First-principles data

HSE06 at r2SCAN's lattice predicts that the nitrogen–hydrogen complex (N$_\text{Si}$–H$_\text{i}$) in Si (charge 0, C3v symmetry, local vibrational mode: the 2nd highest of 3, 2-fold degenerate) has an ω$_{harm}$ (64-site cell, 1 k-point) of 694 1/cm.

r2SCAN+rVV10 gives the band of the bend of CH bonded to two C (mixed with the C-C stretch of CH bonded to two C; the 3rd highest in wavenumber of 7 such; one mode per cell) at the reacting site after the step O-H* + SiPh(OMe)3 → O-SiPh(OMe)2* + MeOH on α-cristobalite SiO$_2$(101) with a single-silanol density of 4.9 nm⁻² (1.6 nm² per periodic cell) (remark: such values missed their lab check in r2SCAN+rVV10; the product may have lower forms) a harmonic vibrational frequency of 1098 1/cm.